Simulation summary

Zr3Co2Si7 (P2/m) by DFT (r2SCAN) -> colour CIELAB (L*) 80, colour CIELAB (a*) 1, colour CIELAB (b*) 4, colour CIELAB (C*) 4
tetragonal Y5IrSe4 (I4/mmm, tetragonal) by DFT (r2SCAN) -> colour CIELAB (L*) 55, colour CIELAB (a*) 11, colour CIELAB (b*) -11, colour CIELAB (C*) 16
tetragonal Mn3Fe4 (I4/mmm, tetragonal) by DFT (r2SCAN) -> colour CIELAB (L*) 83, colour CIELAB (a*) -1, colour CIELAB (b*) 4, colour CIELAB (C*) 4
orthorhombic CaPdGa4 (Cmcm, orthorhombic) by DFT (r2SCAN) -> colour CIELAB (L*) 86, colour CIELAB (a*) -1, colour CIELAB (b*) 3, colour CIELAB (C*) 3
tetragonal Ta5W4 (I4/mmm, tetragonal) by DFT (r2SCAN) -> colour CIELAB (L*) 78, colour CIELAB (a*) 0.00, colour CIELAB (b*) 2, colour CIELAB (C*) 2
cubic Pd4InSe8 (F-43m, cubic) by DFT (r2SCAN) -> colour CIELAB (L*) 75, colour CIELAB (a*) -6, colour CIELAB (b*) 3, colour CIELAB (C*) 7
hexagonal LaCu3Ga2 (P63/mmc, hexagonal) by DFT (r2SCAN) -> colour CIELAB (L*) 80, colour CIELAB (a*) -3, colour CIELAB (b*) 11, colour CIELAB (C*) 11
monoclinic MoNiPd4 (P2/m, monoclinic) by DFT (r2SCAN) -> colour CIELAB (L*) 87, colour CIELAB (a*) 0.00, colour CIELAB (b*) 2, colour CIELAB (C*) 2